Calculated properties

According to BEEF-vdW, UAu2 (space group P6/mmm) (remark: not the ground state; doubtful) has a lowest optical-branch frequency at the BZ center (negative for an imaginary mode) of 52.30 1/cm. At the r²SCAN+D3(BJ) level, Sn3Si2GeN8 (space group Cm) (at 10 GPa) shows a lowest optical-branch frequency at the BZ center (negative for an imaginary mode) of 110.1 1/cm, a mean electronic dielectric constant ε∞ of 6.030 and a n_avg (long-wavelength limit, mean over directions) of 2.456. At the PBEsol+D3 level, Al2SeS (space group R3m) shows a lowest optical-branch frequency at the BZ center (negative for an imaginary mode) of 73.25 1/cm. At the MACE-MPA-0 (machine-learned potential) level, In4BNP4 (space group R3m) shows a lowest optical-branch frequency at the BZ center (negative for an imaginary mode) of 35.66 1/cm. At the SevenNet-l3i5 (machine-learned potential) level, Be2Si2NAs3 (space group C2) shows a lowest optical-branch frequency at the BZ center (negative for an imaginary mode) of 116.3 1/cm. At the PET-OMat-S (machine-learned potential) level, RhCuPt3 (space group I4mm) shows a lowest optical-branch frequency at the BZ center (negative for an imaginary mode) of 93.57 1/cm. According to GGA-PBEsol, Ba3GeAlSn2 (space group Imm2) has a lowest optical-branch frequency at the BZ center (negative for an imaginary mode) of 42.44 1/cm. At the GGA-PBEsol level, NiHgF6 (space group R-3) shows a lowest optical-branch frequency at the BZ center (negative for an imaginary mode) of 109.7 1/cm.